r2SCAN meta-GGA run on Ni2CuGa (space group P4/mmm) finished: density = 9.180 g/cm³, mean distance to the nearest neighbour = 2.487 Å, lattice constant a = 3.681 Å, lattice constant c = 3.347 Å, mean distance from the Ga site to its 12 nearest neighbours = 2.526 Å
DFT (PBEsol) run on NaCd2InSe4 (space group I-42m) finished: density = 4.816 g/cm³, mean distance to the nearest neighbour = 2.631 Å, lattice constant a = 6.300 Å, lattice constant c = 11.79 Å, mean distance from the Na site to its 4 nearest neighbours = 2.796 Å
HSE06+D3 run on SbS2 (space group C2/m) finished: density = 3.951 g/cm³, mean distance to the nearest neighbour = 2.305 Å, lattice constant a = 12.32 Å, lattice constant b = 3.890 Å, lattice constant c = 7.017 Å, β of the conventional cell = 111.7 °
DFT (PBEsol) run on MnFe3PdCo5 (space group Pmm2) (remark: doubtful) finished: density = 9.391 g/cm³, mean distance to the nearest neighbour = 2.446 Å, lattice constant a = 2.521 Å, lattice constant b = 3.420 Å, lattice constant c = 12.79 Å, mean distance from the Co site to its 12 nearest neighbours = 2.500 Å
DFT (PBEsol) run on CoCu3 (space group I4/mmm) finished: density = 9.315 g/cm³, mean distance to the nearest neighbour = 2.494 Å, lattice constant a = 3.578 Å, lattice constant c = 6.951 Å, mean distance from the Cu site to its 12 nearest neighbours = 2.506 Å
DFT (PBEsol) run on PtCu (space group Pmmn) finished: density = 15.90 g/cm³, mean distance to the nearest neighbour = 2.597 Å, lattice constant a = 2.732 Å, lattice constant b = 4.475 Å, lattice constant c = 4.420 Å, mean distance from the Cu site to its 12 nearest neighbours = 2.678 Å; vs experiment: PtCu (hongshiite, R-3m): density 15.75 g/cm³
DFT (PBEsol) run on KNaMnH6 (space group P4/nmm) finished: density = 1.829 g/cm³, mean distance to the nearest neighbour = 1.857 Å, lattice constant a = 5.397 Å, lattice constant c = 7.673 Å
r2SCAN meta-GGA run on Fe3Al4 (space group C2/m) finished: density = 4.711 g/cm³, mean distance to the nearest neighbour = 2.462 Å, lattice constant a = 8.754 Å, lattice constant b = 4.046 Å, lattice constant c = 5.848 Å, β of the conventional cell = 110.3 °